Simulation summary

[HSE] Bi2(CO3)3 [I213]: calculated direct gap Eg^dir = 5.19 eV, calculated Eg^SOC = 4.25 eV, calculated smallest direct gap including spin–orbit coupling (SOC) = 4.33 eV
[r²SCAN] BaCa(SO4)2 [P-3m1, trigonal]: calculated direct gap Eg^dir = 6.00 eV
[HSE] Ba3Lu2O5S [P4/mmm]: calculated direct gap Eg^dir = 3.94 eV, calculated Eg^SOC = 3.90 eV
[HSE] Tb5C2Br9 [P21/c, monoclinic] (remark: 4f levels left out): calculated direct gap Eg^dir = 1.31 eV
[HSE] Sr2PaScAs4 [P2/m, monoclinic]: calculated direct gap Eg^dir = 0.74 eV, calculated Eg^SOC = 0.65 eV, calculated smallest direct gap including spin–orbit coupling (SOC) = 0.65 eV
[HSE] Bi2Ge2S5 [P-3m1, trigonal]: calculated direct gap Eg^dir = 1.03 eV, calculated Eg^SOC = 0.61 eV, calculated smallest direct gap including spin–orbit coupling (SOC) = 0.69 eV
[HSE] HgTlAt [P4/nmm]: calculated direct gap Eg^dir = 1.84 eV, calculated Eg^SOC = 0.54 eV, calculated smallest direct gap including spin–orbit coupling (SOC) = 1.44 eV
[HSE] WMo2Br12 [P-31m, trigonal]: calculated direct gap Eg^dir = 1.29 eV